According to PBE0-D3(BJ)//ωB97X-D3(BJ), the gas-phase dissociation MnCp(CO)(SMe2) → MnCp(SMe2) + CO (remark: not checked against measurements) has a 0 K bond dissociation energy of 1.47 eV.
At the LC-ωPBE-D3(BJ)/SMD//B3LYP-D4 level, HF-mediated Si–O bond scission in the SiO2 model cluster Si(OH)2F-OSiH3 in water (associative attack at 1 molar etchant, with 6 more water molecules included explicitly) (remark: this method missed its lab check) shows a reactant-complex free energy at 25 °C, referenced to the free reactants of 17.3 kJ/mol, a ΔG of TS1 for Si-F bond formation at 25 °C with respect to the separate reactants of 39.0 kJ/mol, a relative Gibbs energy of intermediate 1 (adduct, 25 °C, separated reactants = 0) of 22.2 kJ/mol, a Gibbs free energy of the second transition state (H transfer) relative to the separated reactants at 25 °C of 40.5 kJ/mol, a G(INT2, adduct) − G(separated reactants) at 25 °C of 36.6 kJ/mol and a ΔG‡ for Si-O bond cleavage via TS3 measured from the separated reactants at 25 °C of 42.4 kJ/mol.
At the ωB97M-V/C-PCM//B3LYP-D4 level, aqueous H2O2 oxidation of the Si–H bond of SiH(NH2)2–H as a molecular model of hydrogen-rich nitride or polysilazane (3 more waters included explicitly, 1 mol dm⁻³ etchant, oxidation proceeds stepwise) (remark: this method missed its lab check; in ωB97M-V/SMD it lies below a neighboring minimum, so is no barrier from that side) shows a ΔG(separated reactants → TS2) at 25 °C with 2 H transfers in TS2 of 52.8 kJ/mol.
At the HSE06 + transition-state theory with a kT/h prefactor level, an O vacancy close to the interface between SiO2 and 4H-SiC(11-20) (0.0 Å into the amorphous SiO2 from interface 1, total charge +1, reaction: Si-H-Si → Si-Si + H on a nearby anion) (remark: one path at one site in one model; not checked against measurements) shows a log10(k_forward [s⁻¹]), ZPE included, at 125 °C of -8.5, a log10(k_forward [s⁻¹]), ZPE included, at 400 °C of 0.5, a log10 k_−1 (k_−1 in s⁻¹, reverse step, ZPE-corrected) at 125 °C of -8.3 and a log10 k_−1 (k_−1 in s⁻¹, reverse step, ZPE-corrected) at 400 °C of 0.6.
At the DFT (r2SCAN) level, a vacancy of Sc next to interstitial H in cubic Sc2O3 [Ia-3] (charge -2, C1 symmetry, local vibrational mode: the highest of 3, mainly a stretch of O-H) shows a fraction of the mode's kinetic energy localized on the defect's H atom of 0.94, a squared amplitude of the normalised mass-weighted eigenvector on one O atom at a distance of 0.98 Å from the defect H of 0.06 and a vibration angle of the defect's H atom from a ⟨111⟩ direction of 13 deg.
According to ωB97X-D3(BJ), the gas-phase protolysis Mo((CH3)3CN)2Cl2 + N2H4 → Mo((CH3)3CN)2(NH2NH)Cl + HCl has an entropy change at 298 K and 1 bar from the separated reactants to the singlet activated complex of step 2 of 2 of -165.3 J/(mol K) and a zero-point energy contribution to the transition-state enthalpy relative to the separated reactants (singlet pathway, step 2 of 2) of -6.9 kJ/mol.
According to hybrid DFT (HSE06), Re on Ti's site in tetragonal SrTiO3 [I4/mcm] (charge +2, spin 1/2, about C1 symmetry, nucleus: O with 1 Re at 1.85 Å, 1 Ti at 2.16 Å and 2 Sr at 2.71 to 2.75 Å, 1.85 Å from the atom with the most spin) (remark: some of the distortion may be the host's own) has a smallest-magnitude principal value of the ¹⁷O hyperfine tensor of -1.54 MHz, a principal component of A(¹⁷O) with the second-largest magnitude of 3.71 MHz, a ¹⁷O principal hyperfine coupling constant (largest in magnitude) of 3.86 MHz and a core spin-polarisation contribution to A_iso(¹⁷O) of -3.17 MHz.
According to DFT-PBEsol, titanium dioxide [I4_1/amd] (anatase-type lattice, tensile strain along [100] under uniaxial stress, other stresses relaxed) (remark: past the first instability in r2SCAN) has a true tensile stress at 20% strain of 25.2 GPa, a true tensile stress at 22.5% strain of 25.2 GPa, a true tensile stress at 25% strain of 24.9 GPa and a true tensile stress at 27.5% strain of 24.3 GPa.